{"formula": "hexagonal Zr₅NiSn₃", "sg": "P6₃/mcm, hexagonal", "case": "(101̄2) slab, ISPIN = 1", "xc": "r2SCAN", "work function [eV]": 4.00}
{"formula": "orthorhombic YNiSi₂", "sg": "Cmcm, orthorhombic", "case": "(131) slab, ISPIN = 1", "xc": "r2SCAN", "work function [eV]": 4.04}